Within transition-state theory on HSE06-D3(BJ)//r²SCAN+rVV10, HfCl4 adsorbed on a full inhibitor layer of octylphosphonic acid (bound by OctPO3H2 + NH2* → PC8H18O3* + NH3; 4.3 per nm²), less one molecule per cell, on a-Si3N4 surface bearing 4.3 NH2 groups and 4.3 NH groups per nm² (1.16 nm² cell) (remark: not checked against measurements; one patch of a glass that a learned potential made; the reference layer relaxed to a lower form; the slab has a lower form; with estimated vibrations) is found to have a log10[k_des,mol (s⁻¹)] at 150 °C of 12.8. HfCl4 adsorbed on a full inhibitor layer of acetic acid (bound by AcOH → C2H3O2* + ½ H2; 5.2 per nm²) on clean distorted cubic-phase TaN(100) (1.54 nm² cell) was studied in transition-state theory on optB88-vdW//r²SCAN+rVV10 (remark: not checked against measurements; its electronic state is in doubt; the ideal slab's distortion is peculiar to this cell; with estimated vibrations), where its log10[k_des,mol (s⁻¹)] at 150 °C equals 12.5. (ethylcyclopentadienyl)(pyrrolyl)ruthenium adsorbed on a full inhibitor layer of (dimethylamino)trimethylsilane (bound by SiMe3(NMe2) + H* → SiC3H9* + C2H7N; 2.8 per nm²) on a-SiO2 with an OH site density of 4.1 sites/nm² (1.45 nm² cell) was studied in transition-state theory on rev-vdW-DF2//r²SCAN+rVV10 (remark: not checked against measurements; one patch of a glass that a learned potential made; the slab has a lower form; with estimated vibrations), where its log10[k_des,mol (s⁻¹)] at 150 °C equals 12.9. HfCl4 adsorbed on a full inhibitor layer of butylphosphonic acid (bound by BuPO3H2 → PC4H10O3* + ½ H2; 5.4 per nm²), less one molecule per cell, on clean Co(0001) surface (1.47 nm² cell) was studied in transition-state theory on optB88-vdW//r²SCAN+rVV10 (remark: not checked against measurements; with estimated vibrations), where its log10[k_des,mol (s⁻¹)] at 150 °C equals 9.1, its log10[k_des,mol (s⁻¹)] at 250 °C equals 10.5 and its log10[k_des,mol (s⁻¹)] at 350 °C equals 11.5. H2 adsorbed on a full inhibitor layer of butanethiol (bound by BuSH + OH* → C4H9S* + H2O; 4.1 per nm²) on a-MoO3 with 4.1 OH/nm² (Mo native oxide model) (1.46 nm² cell) was studied in transition-state theory on rev-vdW-DF2//r²SCAN+rVV10 (remark: r2SCAN+rVV10 missed its lab check on layers' densities and losses; one patch of a glass that a learned potential made), where its log10[k_des,mol (s⁻¹)] at 350 °C equals 13.0 and its log10[k_des,mol (s⁻¹)] at 450 °C equals 12.9. Within transition-state theory on optB88-vdW//r²SCAN+rVV10, tris(tert-butoxy)(hydroxy)silane adsorbed on a full inhibitor layer of butanethiol (bound by BuSH → C4H9S* + ½ H2; 6.1 per nm²) on clean Cu(111) surface (1.48 nm² cell) (remark: not checked against measurements; with estimated vibrations) is found to have a log10[k_des,mol (s⁻¹)] at 150 °C of 11.2 and a log10[k_des,mol (s⁻¹)] at 250 °C of 12.8. Tricarbonyl(1,3-cyclohexadiene)ruthenium adsorbed on a full inhibitor layer of trimethoxy(propyl)silane (bound by Si(nPr)(OMe)3 → SiC5H13O2* + CH3O*; 1.7 per nm²), less one molecule per cell, on TiN (100), bare (1.78 nm² cell) was studied in transition-state theory on rev-vdW-DF2//r²SCAN+rVV10 (remark: not checked against measurements; with estimated vibrations), where its log10[k_des,mol (s⁻¹)] at 150 °C equals 11.9. H2 adsorbed on a full inhibitor layer of pyridine (bound by pyridine → C5H4N* + ½ H2; 4.2 per nm²) on bare Pt(111) (1.67 nm² cell) was studied in transition-state theory on rev-vdW-DF2//r²SCAN+rVV10 (remark: r2SCAN+rVV10 missed its lab check on layers' densities and losses), where its log10[k_des,mol (s⁻¹)] at 250 °C equals 13.0, its log10[k_des,mol (s⁻¹)] at 350 °C equals 12.9 and its log10[k_des,mol (s⁻¹)] at 450 °C equals 12.9. Within transition-state theory on optB88-vdW//r²SCAN+rVV10, H2 adsorbed on Si(100)-(2×1), with one H on each dimer atom, carrying the product of MoOCl4 → MoOCl3* + Cl* (opening one of the surface's Si-Si bonds) (1.18 nm² cell) (remark: not checked against measurements; the precursor's own reaction is doubtful) is found to have a log10[k_des,mol (s⁻¹)] at 150 °C of 12.8, a log10[k_des,mol (s⁻¹)] at 250 °C of 12.8, a log10[k_des,mol (s⁻¹)] at 350 °C of 12.8 and a log10[k_des,mol (s⁻¹)] at 450 °C of 12.7. MoCl5 adsorbed on a full inhibitor layer of octylphosphonic acid (bound by OctPO3H2 → OctPO3H2*; 4.5 per nm²) on a-Al2O3 with an OH site density of 7.2 sites/nm² (1.11 nm² cell) was studied in transition-state theory on optB88-vdW//r²SCAN+rVV10 (remark: not checked against measurements; one patch of a glass that a learned potential made; the reference layer relaxed to a lower form; the slab has a lower form; with estimated vibrations), where its log10[k_des,mol (s⁻¹)] at 250 °C equals 11.9 and its log10[k_des,mol (s⁻¹)] at 400 °C equals 13.0. Tetrakis(ethylmethylamido)hafnium adsorbed on a full inhibitor layer of pyridine (bound by pyridine → pyridine*; 2.5 per nm²) on bare Ru(0001) (1.57 nm² cell) was studied in transition-state theory on rev-vdW-DF2//r²SCAN+rVV10 (remark: not checked against measurements; with estimated vibrations), where its log10[k_des,mol (s⁻¹)] at 150 °C equals 11.6. (cyclopentadienyl)tris(dimethylamido)hafnium adsorbed on a full inhibitor layer of octylphosphonic acid (bound by OctPO3H2 + OH* → PC8H17O3* + H* + H2O; 5.0 per nm²) on a-HfO2 with an OH site density of 6.7 sites/nm² (1.19 nm² cell) was studied in transition-state theory on ωB97M-V//r²SCAN+rVV10 (remark: not checked against measurements; one patch of a glass that a learned potential made; the reference layer relaxed to a lower form; with estimated vibrations), where its log10[k_des,mol (s⁻¹)] at 150 °C equals 11.7.